First-principles data

DFT (r2SCAN) run on amorphous 2:1:2 indium-gallium-zinc oxide, 17 O atoms (those within 4 Å of the defect) at an O vacancy with one H 2.9 Å away (charge -1; as H on metal; the missing O was bonded to 2 Ga and 1 Zn; the metals nearest to the vacant site are In at 2.1 Å, In at 2.1 Å, Zn at 2.2 Å, Zn at 3.3 Å and Ga at 3.4 Å) (remark: not checked against measurements; a learned potential made the glass; it may ionize in a larger cell; metals trap two of the electrons, and in HSE06 such forms are almost never as stable as charge +1; includes a lasting rearrangement of the glass; without the cell's charged background, about 0.2 eV higher per unit of positive charge) finished: mean O 1s ΔBE (initial state, same atoms, defective minus defect-free) = 0.08 eV
DFT (r2SCAN) run on amorphous 3:2:1 indium-gallium-zinc oxide, 13 O atoms (those within 4 Å of the defect) at an O vacancy holding one H (charge -1; as H on metal; the missing O was bonded to 1 In, 1 Ga and 1 Zn; nearest metals Zn at 1.9 Å, Ga at 1.9 Å, In at 2.2 Å, Ga at 3.2 Å and In at 3.7 Å) (remark: not checked against measurements; a learned potential made the glass; metals trap two of the electrons, and in HSE06 such forms are almost never as stable as charge +1; without the cell's charged background, about 0.2 eV higher per unit of positive charge) finished: mean O 1s ΔBE (initial state, same atoms, defective minus defect-free) = -0.12 eV